With r²SCAN on HSE06 geometries, we obtain for the V_{N}–H_{i} center in h-BN (at the measured lattice, charge -1, spin 1/2, about Cs symmetry, nucleus: B with 3 N at 1.42 to 1.43 Å, 2.39 Å from the atom with the most spin) a ¹¹B nuclear quadrupole coupling eQV_zz/h of 3.63 MHz and a net unpaired spin inside the atomic Voronoi polyhedron of 0.051 electrons.
With hybrid DFT (HSE06), we obtain for the B_{Si}–Mg_{Si} center in alpha-quartz SiO2 (P3_221) (charge -2, spin 1/2, about C1 symmetry, nucleus: B with 4 O at 1.44 to 1.47 Å, part of the defect, 1.47 Å from the atom with the most spin) a ¹¹B nuclear quadrupole coupling eQV_zz/h of -0.33 MHz, a quadrupole asymmetry parameter of 0.63, a net unpaired spin inside the atomic Voronoi polyhedron of -0.012 electrons, a Ns↑ − Ns↓ in the atom's PAW sphere of -0.005 electrons and a p contribution to the site's PAW-sphere spin magnetisation of -0.015 electrons.
With hybrid DFT (HSE06), we obtain for the Al_{Si}–B_{Si} center in Si (charge -1, spin 1/2, about C3v symmetry, nucleus: B with 3 Si at 2.04 Å and 1 Al at 2.28 Å, part of the defect and with the most spin) (remark: probably depends on the cell's size) a ¹¹B nuclear quadrupole coupling eQV_zz/h of 0.95 MHz, a quadrupole asymmetry parameter of 0.00, a net unpaired spin inside the atomic Voronoi polyhedron of 0.252 electrons, a Ns↑ − Ns↓ in the atom's PAW sphere of 0.009 electrons and a p contribution to the site's PAW-sphere spin magnetisation of 0.124 electrons.
With r²SCAN on HSE06 geometries, we obtain for B on Si's site next to O on C's site in 4H-SiC (P63mc) (4H polytype, charge 0, spin 1/2, on the hexagonal site of C and the quasi-cubic site of Si, about Cs symmetry, nucleus: B with 3 C at 1.65 Å, part of the defect and with the most spin) a ¹¹B nuclear quadrupole coupling eQV_zz/h of 2.23 MHz and a net unpaired spin inside the atomic Voronoi polyhedron of 0.291 electrons.
With r²SCAN on HSE06 geometries, we obtain for the B_{Ga}–N_{i} center in GaN (charge +1, spin 1, about Cs symmetry, nucleus: B with 4 N at 1.60 to 1.65 Å, part of the defect, 1.61 Å from the atom with the most spin) a ¹¹B nuclear quadrupole coupling eQV_zz/h of 0.98 MHz and a net unpaired spin inside the atomic Voronoi polyhedron of 0.054 electrons.
Calculations on the B_{Si}–P_{Si} center in β-Si3N4 (P6_3/m) (charge -1, spin 1/2, about C1 symmetry, nucleus: B with 4 N at 1.59 to 1.61 Å, part of the defect, 3.04 Å from the atom with the most spin) with r²SCAN on HSE06 geometries (remark: this charge is never the stable one) yield a ¹¹B nuclear quadrupole coupling eQV_zz/h of -0.24 MHz and a net unpaired spin inside the atomic Voronoi polyhedron of 0.060 electrons.